TaWS4, atomically thin sheet; WC; average DOS within approximately ±0.4 eV of the Fermi level: 0.409 states/eV per atom
monoclinic Ag5CuSn2 (space group Pm, monoclinic), Ag-site Au (Au_Ag) (site 2 of 5), under +0.8% of biaxial strain in the (001) plane (on the ordered crystal's own axes), 20% Au; optB86b-vdW; average DOS within approximately ±0.4 eV of the Fermi level: 0.279 states/eV per atom
tetragonal GeSi2C2Sn (space group I-4m2, tetragonal); DFT-r2SCAN; average DOS within approximately ±0.4 eV of the Fermi level: 0.105 states/eV per atom
orthorhombic TaTiSi2 (space group Cmmm, orthorhombic), neutral vacant Ta site (Va_Ta), 32-atom cell; DFT-PBEsol; average DOS within approximately ±0.4 eV of the Fermi level: 0.592 states/eV per atom
rhombohedral Co3PdGeSi3 (space group R3, rhombohedral); DFT-r2SCAN; average DOS within approximately ±0.4 eV of the Fermi level: 0.359 states/eV per atom
hexagonal TiNbB4 (space group P6/mmm, hexagonal); DFT-r2SCAN; average DOS within approximately ±0.4 eV of the Fermi level: 0.237 states/eV per atom
Pt3Al (space group P4/mbm), Sn substituting for Al, 25% Sn; DFT-r2SCAN (remark: doubtful: the average over energy may be far from the value at the Fermi level itself, and can even change the other way); average DOS within approximately ±0.4 eV of the Fermi level: 0.492 states/eV per atom
rhombohedral PtTe (space group R-3m, rhombohedral), neutral Te self-interstitial (Te_i), 28-atom cell; DFT-PBEsol; average DOS within approximately ±0.4 eV of the Fermi level: 0.436 states/eV per atom